Computed values

Task: estimate the r²SCAN+U result for YNi2F7 [P21/c].
Answer: theoretical density 4.84 g cm⁻³ and energy relative to the most stable decomposition products 23 meV/atom

Q: What does DFT (r2SCAN) give for Sr3WTe5 [No. 6]?
A: The atomic volume is 34.5 A^3/atom.

Q: What does hybrid DFT (HSE06) give for HgAsO3 [No. 162]?
A: The theoretical Eg is 2.58 eV.

Q: What does DFT (r2SCAN) give for Sr2Cu3Co2N3 [No. 63]?
A: The theoretical Eg is 0.00 eV.

Task: estimate the r²SCAN+rVV10 result for a (211)-oriented surface of Rh2WO6 [No. 136].
Answer: electron work function 5.66 eV

Task: estimate the DFT (r2SCAN) result for TiAsPSe6 [No. 146].
Answer: theoretical density 4.06 g cm⁻³, energy relative to the most stable decomposition products 58 meV/atom and E_coh per atom 3.36 eV atom⁻¹

As measured, BPS4 (α, orthorhombic, I222) has a density of 1.98 g/cm³ (experimental, not X-ray).
Task: estimate the DFT (r2SCAN) result for BPS4 [I-4].
Answer: theoretical density 2.46 g cm⁻³, energy relative to the most stable decomposition products 22 meV/atom and E_coh per atom 3.91 eV atom⁻¹

Q: What does DFT (r2SCAN) give for Li2TaO3 [P-1]?
A: The magnetic moment per atom is 0.00 μB per atom.

Q: What does r²SCAN+rVV10 give for V5Te4 [No. 12] (remark: the magnetic order is undecided)?
A: The maximum on-site magnetic moment is 2.21 μ_B, the saturation magnetization is 0.00 T and the absolute spin polarisation at the Fermi level is 0.00 %.

Task: estimate the r²SCAN+rVV10 result for a (130)-oriented surface of GeTe (germanium monotelluride) [No. 63].
Answer: specific surface energy 0.28 J/m2

Task: estimate the DFT (r2SCAN) result for LaSc3InN5 [No. 147].
Answer: formation energy -1.54 eV atom⁻¹

As measured, B2O3 (amorphous) has a shear modulus of 6.8 GPa (glass, listed for glass transition range) and a Young's modulus of 17.5 GPa.
Task: estimate the DFT (r2SCAN) result for beta-boron trioxide.
Answer: G 171 GPa and elastic modulus (E) 386 GPa

Q: What does DFT (r2SCAN) give for luzonite-type InGa3P4 [No. 215]?
A: The bulk elastic modulus is 82 GPa.

Q: What does r²SCAN+DMFT at 600 K with a fixed double counting, paramagnetic give for Ca2Ru3Ir2B4 [No. 69]?
A: The paramagnetic DMFT band gap is 0.0 eV, the ratio of the DMFT effective mass to the band mass is 1.07, the coefficient of the T-linear electronic heat capacity per formula unit in DMFT is 14.2 mJ/(mol K²), the largest equal-time local moment ⟨m_z²⟩^(1/2) from dynamical mean-field theory (DMFT) is 1.42 μ_B and the largest long-lived local moment of the paramagnet along a single axis from dynamical mean-field theory is 0.09 μ_B.

Q: What does r²SCAN+U give for Zn2Ni2O5 [No. 2] (remark: the magnetic order is undecided)?
A: The magnetic moment per atom is 0.22 μB per atom.

Task: estimate the optB86b-vdW result for BiAlO3 [No. 55].
Answer: formation energy -2.27 eV atom⁻¹

Task: estimate the DFT (r2SCAN) result for SrCaLu2O5 [No. 11].
Answer: formation energy -3.51 eV atom⁻¹

Q: What does DFT (r2SCAN) give for Fe2Nb4O13 [No. 65]?
A: The formation energy is -2.50 eV atom⁻¹.

Q: What does r²SCAN+rVV10 give for ZrAg4As3 [No. 8]?
A: The formation energy is -0.33 eV atom⁻¹.

Task: estimate the r²SCAN+rVV10 result for cristobalite-type BAsO4 [I-4].
Answer: G 47 GPa and elastic modulus (E) 112 GPa

Task: estimate the DFT (r2SCAN) result for Zr8CoPd8Pb7Bi [R3m] (remark: the magnetic order is undecided).
Answer: magnetic moment per atom 0.08 μB per atom

Q: What does r²SCAN+rVV10 give for CdAl3Sb5 [No. 33]?
A: The atomic volume is 31.2 A^3/atom.

Q: What does r²SCAN+rVV10 give for Ta2Ni4Ir3Se [No. 65]?
A: The theoretical density is 15.28 g cm⁻³, the energy relative to the most stable decomposition products is 379 meV/atom, the E_coh per atom is 6.33 eV atom⁻¹ and the N(EF) is 0.81 per eV per atom.

Q: What does DFT (r2SCAN) give for Fe2InIrO6 [P-3m1]?
A: The magnetization allowing for noncollinear spins is 0.00 T and the net magnetization per magnetic atom after relaxation of the spin directions is 0.00 μ_B.